We ran DFT (LDA) on a two-dimensional structure of ScSbSe$_{2}$Te (ε$_{biax}$ = +1% in plane) (remark: doubtful) and found that its E$_{vac}$ − E$_{CBM}$ is 4.3 eV.

When LiAgCu in Imma is calculated with DFT (PBE), the density of states N(E) averaged over approximately E$_{F}$ ± 0.2 eV is 0.311 states/eV per atom.